First-principles data

CdTe2Zn in R3m, No. 160 was studied in HSE06@PBE, where its calculated band gap equals 1.45 eV. Within DFT-PBE, Cd3HgTe6Zn2 in P3m1, No. 156 (under 6 GPa pressure) is found to have a volume of 29.9 Å³ per atom.